HSE06 on r2SCAN geometries run on a-Ga-Zn-O (cation ratio Ga:Zn = 5:1), Ga atom (neighbours O at 1.85, 1.89, 1.92, 1.93 and 2.14 Å; nearest metal Ga at 2.90 Å; 6.91 Å from the defect) at an O vacancy holding one H (charge 0; as H on metal; the missing O was bonded to 2 Ga and 1 Zn; nearest metals Ga at 1.6 Å, Zn at 2.1 Å, Ga at 2.8 Å, Ga at 3.1 Å and Ga at 3.2 Å) (remark: a learned potential made the glass; this form is never the stable one in HSE06) finished: s-channel spin population in the atom's projector augmented-wave sphere = 0.005 electrons, spin-up minus spin-down p occupancy of the atom's PAW sphere = 0.004 electrons, d-orbital spin population in the atom's PAW sphere = 0.001 electrons
DD-RSH-CAM + a hydrogenic model with r2SCAN's band mass run on gallium aluminum antimonide (GaAlSb2) (P-4m2), point defect Si_{Sb}, an ordered alloy (remark: spin-orbit coupling matters here, and is left out; this method missed its lab check) finished: ε(−1/0) − Ev = 0.02 eV, Ec − ε(−1/0) = 1.14 eV
LAK on r2SCAN geometries run on amorphous In-Ga-Zn-O (In:Ga:Zn = 3:1:1), O atom (bonded to 4 In; 3.64 Å from the defect) at an O vacancy holding one H (charge +1; as H on metal; the missing O was bonded to 4 In; nearest metals In at 2.1 Å, In at 2.3 Å, In at 2.3 Å, In at 2.5 Å and In at 3.1 Å) (remark: such values missed their lab check; a learned potential made the glass) finished: ¹⁷O quadrupolar coupling constant C_Q = -1.41 MHz
RPBE//rev-vdW-DF2 run on SiH3SiH2 adsorbed on Si-terminated Mo3Si(110) precovered with 8.9 Cl per nm², 1.35 nm² cell (remark: the same calculation in rev-vdW-DF2 missed its lab check on clean surfaces; the layer rearranges into a higher form than its reference, and a lower one may exist) finished: reaction energy of formation from gaseous SiH4 and gaseous H2 = 1.91 eV